DFT results

With DFT-PBEsol, we obtain for SnGeSeTe (space group P4mm) (remark: doubtful: the gap is so narrow that the bands may be crossed or inverted) a computed E_g (direct) of 0.154 eV.